Within r2SCAN, Sr2NiSn8 (No. 123) is found to have a states at Fermi level with spin-orbit coupling of 0.40 per eV per atom.

Pd2SnBi (Pmmn) was studied in r2SCAN, where its field gradient Vzz (Bi) equals 4.61 ×10²¹ V/m², its field gradient's asymmetry (Bi) equals 0.84, its quadrupole coupling size (Bi) equals 47.0 MHz and its highest NQR line (Bi) equals 7.37 MHz.

La3As2Se (No. 71) was studied in r2SCAN+rVV10, where its band centre from the Fermi level (filled shells, As 4p) equals -2.49 eV, its electrons per atom (filled shells, Se 4p) equals 4.5 and its band centre from the Fermi level (filled shells, Se 4p) equals -4.12 eV.

Within r2SCAN, BaAg2Zn4 (No. 139) is found to have a resistivity times mean free path along worst axis of 18.8 ×10⁻¹⁶ Ω m².

Within r2SCAN, Mg2RuRhAs2 (No. 72) is found to have a colour CIELAB (L*) of 67, a colour CIELAB (a*) of 1, a colour CIELAB (b*) of -1 and a colour CIELAB (C*) of 1.

Ba2Rh5Ga4 (No. 69) was studied in r2SCAN, where its permittivity at 633 nm (ε1) equals -1.5 and its permittivity at 633 nm (ε2) equals 14.

Within r2SCAN, RhCu8Zn6 (R-3) is found to have a states at the Fermi level of 0.36 per eV per atom.

HoPSe2S2 (No. 2) was studied in r2SCAN+rVV10, where its volume equals 24.6 Å³/atom.

Ba4Rh3Cu (No. 25) was studied in r2SCAN, where its states at the Fermi level per eV per atom of its element (Ba 5d) equals 0.36, its states at the Fermi level per eV per atom of its element (Rh 4d) equals 0.65 and its states at the Fermi level per eV per atom of its element (Cu 3d) equals 0.17.

Ca2Ir2ZnAl3 (No. 8) was studied in r2SCAN, where its states at Fermi level with spin-orbit coupling equals 0.48 per eV per atom and its cohesive energy with spin-orbit coupling equals 4.31 eV/atom.

NpFeCoP2 (I-4m2) was studied in r2SCAN, where its net moment equals 0.00 μB/atom.

Within r2SCAN, Li2BaHfS4 (No. 121) is found to have a mean electron mass of 0.91 m_e.

Y3NTe3 (No. 14) was studied in r2SCAN+rVV10, where its bulk over shear modulus equals 2.30, its longitudinal sound speed equals 3.93 km/s, its transverse sound speed equals 2.06 km/s, its mean sound speed equals 2.30 km/s, its Debye temperature equals 226 K and its minimum lattice thermal conductivity equals 0.48 W/(m K).

Within r2SCAN, Ag2GaAl3 (No. 11) is found to have a volume of 18.0 Å³/atom.

ScMgZrZn (No. 216) was studied in r2SCAN, where its net moment equals 0.00 μB/atom.

Within r2SCAN, Sc2Zr4Sn3C3 (No. 15) is found to have a resistivity times mean free path along worst axis of 32.4 ×10⁻¹⁶ Ω m².

Within r2SCAN, Sn-119 Mossbauer data on LaAuSn (No. 194) is found to have an isomer shift against CaSnO3 or SnO2 (Sn) of 1.70 mm/s, a quadrupole splitting (Sn) of 0.72 mm/s, a field gradient Vzz (Sn) of -8.73 ×10²¹ V/m² and a field gradient's asymmetry (Sn) of 0.00.

Within r2SCAN, Ca2YSnO (No. 123) is found to have an absorption of a small sphere in water (400 to 700 nm) of 13 μm²/μm³ and an absorption of a small sphere in water (700 to 1350 nm) of 12 μm²/μm³.

ZrFeIr (No. 74) was studied in r2SCAN, where its energy of formation equals -0.63 eV/atom.

LaNiRh4Sn2 (No. 166) was studied in r2SCAN, where its resistivity times mean free path along worst axis equals 65.5 ×10⁻¹⁶ Ω m².

Within r2SCAN+rVV10, Ba3Al2Bi4 (No. 15) is found to have an elastic constant (C11) of 47.1 GPa, an elastic constant (C12) of 17.1 GPa, an elastic constant (C13) of 25.1 GPa, an elastic constant (C22) of 67.2 GPa, an elastic constant (C23) of 20.1 GPa and an elastic constant (C33) of 37.5 GPa.

Ca13Pd2 (No. 2) was studied in r2SCAN, where its energy of formation equals -0.21 eV/atom.

Within r2SCAN, Ni5Pt2Sb (No. 69) is found to have a net moment of 0.34 μB/atom.

Within r2SCAN, Ti6MnIn2 (No. 189) is found to have a net moment of 0.00 μB/atom.